DFT results

- hexagonal MgTi4GaN2 (space group P-6m2, No. 187): r²SCAN mean interband ε2 from 800 to 2500 nm 38
- Sc3OsZn2 (space group Cmmm): r²SCAN mean interband ε2 from 800 to 2500 nm 23
- rhombohedral La2Ir5B2 (space group R-3m, No. 166): r²SCAN mean interband ε2 from 800 to 2500 nm 45
- orthorhombic Zr2PtSi (space group Amm2, No. 38): r²SCAN mean interband ε2 from 800 to 2500 nm 32
- orthorhombic HoOsB2 (space group Pnma, No. 62): r²SCAN mean interband ε2 from 800 to 2500 nm 24
- LuHfH4 (space group P4/mmm): r²SCAN mean interband ε2 from 800 to 2500 nm 20
- orthorhombic Au4ZnGa (space group Cmc2_1, No. 36): r²SCAN mean interband ε2 from 800 to 2500 nm 62
- tetragonal Pd6As (space group P4/mmm, No. 123): r²SCAN mean interband ε2 from 800 to 2500 nm 46
- tetragonal CaLa2SiN (space group P4/mmm, No. 123): r²SCAN mean interband ε2 from 800 to 2500 nm 9.4
- hexagonal LaRh6As4 (space group P-6m2, No. 187): r²SCAN mean interband ε2 from 800 to 2500 nm 24
- rhombohedral YRh4Ga2Al (space group R-3m, No. 166): r²SCAN mean interband ε2 from 800 to 2500 nm 26
- tetragonal Ta2MnCo9 (space group P4/mmm, No. 123): r²SCAN mean interband ε2 from 800 to 2500 nm 46
- tetragonal Ta5Mn4Rh (space group P4/mmm, No. 123): r²SCAN mean interband ε2 from 800 to 2500 nm 34
- Zr3PSe3 (space group P21/m): r²SCAN mean interband ε2 from 800 to 2500 nm 16
- trigonal LaMg2Bi2 (space group P-3m1, No. 164): r2SCAN+rVV10 mean interband ε2 from 800 to 2500 nm 7.0
- tetragonal La2ScMg (space group P4/mmm, No. 123): r²SCAN mean interband ε2 from 800 to 2500 nm 37
- rhombohedral SrPt6Al12 (space group R-3m, No. 166): r²SCAN mean interband ε2 from 800 to 2500 nm 27
- monoclinic Ti4CN (space group P2_1/c, No. 14): r²SCAN mean interband ε2 from 800 to 2500 nm 22
- rhombohedral Ba2NiIr (space group R3m, No. 160): r2SCAN+rVV10 mean interband ε2 from 800 to 2500 nm 19
- hexagonal Sc2CSb (space group P6_3/mmc, No. 194): r²SCAN mean interband ε2 from 800 to 2500 nm 25
- orthorhombic Cu4Au (space group Immm, No. 71): r²SCAN mean interband ε2 from 800 to 2500 nm 18
- orthorhombic Sc3OsC4 (space group Immm, No. 71): r²SCAN mean interband ε2 from 800 to 2500 nm 9.3
- tetragonal FeNi2Pt (space group I-4m2, No. 119): r²SCAN mean interband ε2 from 800 to 2500 nm 36
- tetragonal Hf2CoRh (space group P4/mmm, No. 123): r²SCAN mean interband ε2 from 800 to 2500 nm 23